Calculated properties

We ran r²SCAN on RhPtZn₂ in No. 225 and found that its Pt–Zn nearest-neighbor distance is 2.61 Å and its Rh–Zn nearest-neighbor distance is 2.61 Å.
We ran r²SCAN on Y6CoSe5 in C2/m and found that its Y–Co nearest-neighbor distance is 2.63 Å and its Y–Se nearest-neighbor distance is 2.90 Å.
We ran r²SCAN+rVV10 on Tl₂HgBr₈ in No. 12 and found that its Tl–Br nearest-neighbor distance is 2.53 Å and its Hg–Br nearest-neighbor distance is 2.79 Å.
When CsLi₂Br₂Cl in No. 63 is calculated with r²SCAN+rVV10, the Li–Cl nearest-neighbor distance is 2.38 Å, the Li–Br nearest-neighbor distance is 2.45 Å and the Cs–Br nearest-neighbor distance is 3.70 Å.
We ran r²SCAN on ErFe₆Ge₆ in No. 191 and found that its Fe–Ge nearest-neighbor distance is 2.51 Å, its shortest Ge–Ge bond length is 2.52 Å and its Er–Ge nearest-neighbor distance is 2.81 Å.
When La₄O₃N₂ in No. 12 is calculated with r²SCAN, the La–N nearest-neighbor distance is 2.34 Å and the La–O nearest-neighbor distance is 2.48 Å.
When LaMgB in No. 63 is calculated with r²SCAN, the shortest B–B bond length is 1.67 Å, the La–B nearest-neighbor distance is 2.81 Å and the shortest Mg–Mg bond length is 3.06 Å.
We ran r²SCAN on La₂Ni₄InP₃ in No. 115 and found that its Ni–P nearest-neighbor distance is 2.28 Å, its Ni–In nearest-neighbor distance is 2.51 Å and its La–Ni nearest-neighbor distance is 3.07 Å.
We ran r²SCAN+rVV10 on Fr₃ZnBr₅ in No. 140 and found that its Zn–Br nearest-neighbor distance is 2.40 Å and its Fr–Br nearest-neighbor distance is 3.62 Å.
We ran r²SCAN+rVV10 on Rb₃Pm₂HoSe₆ in No. 12 and found that its Ho–Se nearest-neighbor distance is 2.88 Å, its Pm–Se nearest-neighbor distance is 2.95 Å and its Rb–Se nearest-neighbor distance is 3.40 Å.
When GdCu₄Tl in No. 216 is calculated with r²SCAN, the shortest Cu–Cu bond length is 2.55 Å, the Cu–Tl nearest-neighbor distance is 3.00 Å and the Gd–Cu nearest-neighbor distance is 3.00 Å.
When Y₂Ti₂Si₂C in No. 139 is calculated with r²SCAN, the Ti–C nearest-neighbor distance is 2.07 Å, the Y–C nearest-neighbor distance is 2.50 Å and the Ti–Si nearest-neighbor distance is 2.78 Å.
When NiPtCu6 in P4/mmm is calculated with r²SCAN, the shortest Cu–Cu bond length is 2.50 Å, the Ni–Cu nearest-neighbor distance is 2.50 Å and the Pt–Cu nearest-neighbor distance is 2.57 Å.
We ran r²SCAN on LaYS2 in R3m and found that its Y–S nearest-neighbor distance is 2.71 Å and its La–S nearest-neighbor distance is 2.91 Å.
We ran r²SCAN on V₈Ga₂P in No. 12 and found that its shortest V–V bond length is 2.43 Å, its V–P nearest-neighbor distance is 2.45 Å and its V–Ga nearest-neighbor distance is 2.53 Å.
When Mn₂PdCuN in No. 123 is calculated with r²SCAN, the Cu–N nearest-neighbor distance is 1.93 Å, the Mn–N nearest-neighbor distance is 1.99 Å and the Mn–Pd nearest-neighbor distance is 2.77 Å.
We ran r²SCAN on Gd2Ni2Cu in Immm and found that its Ni–Cu nearest-neighbor distance is 2.49 Å and its Gd–Ni nearest-neighbor distance is 2.81 Å.
We ran r²SCAN on LaNiCu₁₁ in No. 12 and found that its shortest Cu–Cu bond length is 2.41 Å, its Ni–Cu nearest-neighbor distance is 2.41 Å and its La–Cu nearest-neighbor distance is 3.02 Å.
We ran r²SCAN+rVV10 on C₁₅H₁₀BrHgI₂N₃O in No. 11 and found that its N–H nearest-neighbor distance is 1.01 Å, its C–H nearest-neighbor distance is 1.08 Å, its C–O nearest-neighbor distance is 1.22 Å, its C–N nearest-neighbor distance is 1.32 Å, its shortest C–C bond length is 1.37 Å and its C–Br nearest-neighbor distance is 1.91 Å.
We ran r²SCAN on Ni5RuAl6 in Cmmm and found that its Ni–Al nearest-neighbor distance is 2.46 Å and its Ru–Al nearest-neighbor distance is 2.52 Å.
We ran r²SCAN on NiSiAsO in No. 129 and found that its Si–O nearest-neighbor distance is 1.96 Å and its Ni–As nearest-neighbor distance is 2.34 Å.
When MoNi₁₄Cu in No. 123 is calculated with r²SCAN, the shortest Ni–Ni bond length is 2.46 Å, the Mo–Ni nearest-neighbor distance is 2.49 Å and the Ni–Cu nearest-neighbor distance is 2.49 Å.
We ran r²SCAN+rVV10 on RbAgAl2I8 in P-3 and found that its Al–I nearest-neighbor distance is 2.54 Å, its Ag–I nearest-neighbor distance is 3.02 Å and its Rb–I nearest-neighbor distance is 4.14 Å.
When Mg₂Cu₄Zn₃ in No. 12 is calculated with r²SCAN, the Cu–Zn nearest-neighbor distance is 2.46 Å and the Mg–Cu nearest-neighbor distance is 2.60 Å.